1. ZrSSe, two-dimensional structure, both in-plane lattice constants changed by +2%: PET-OMat-S (machine-learned potential) strain energy E$_s$ 7.699 meV atom⁻¹, mean normal membrane stress (tension positive) 1.474 N/m
2. IrCu$_2$ (space group P$\bar{3}$m1, #164), ε$_{biax}$ = -3% in the (0001) plane: SCAN density of states within about 0.2 eV of the Fermi energy 0.578 states/eV per atom
3. Pb$_3$Si$_3$N$_8$ (space group R3, #146): PET-OMat-S (machine-learned potential) elastic modulus C$_{44}$ 49.82 GPa, Poisson's ratio (Voigt–Reuss–Hill average) 0.340, longitudinal wave speed c$_L$ in a polycrystal 5.160 km/s, polycrystalline shear wave velocity 2.543 km/s, θ$_D$ from elastic constants 359.3 K
4. CdHgTe$_2$ (space group P$\bar{4}$m2, #115): Stillinger-Weber (force field) shear modulus (VRH average) 17.07 GPa, VRH-averaged elastic modulus E 45.15 GPa, elastic modulus C$_{11}$ 67.40 GPa, elastic modulus C$_{12}$ 26.28 GPa, elastic modulus C$_{13}$ 33.76 GPa, elastic modulus C$_{33}$ 59.78 GPa
5. FeAu$_2$Ni (space group P4/mmm, #123): LAK (remark: not the ground state; doubtful: it includes the strain energy of another functional's geometry) formation energy from the elements 0.19 eV atom⁻¹
6. Li$_3$SiC$_2$ (space group Imm2, #44): DFT-PBEsol calculated direct gap E$_g$,dir 1.250 eV
7. SnSiO$_4$ (space group Pmma, #51), at 3 GPa: PET-MAD-S 1.6 (machine-learned potential) average volume per atom 21.5 Å^3/atom
8. Zn$_3$Au$_3$Si$_2$ (space group Pmmm, #47), at 8 GPa: revTPSS calculated band gap E$_g$ 0.00 eV